First-principles data

orthorhombic IrNiGe in Pmn21
functional: PET-OMat-S (machine-learned potential)
formation energy per atom: -0.2 eV per atom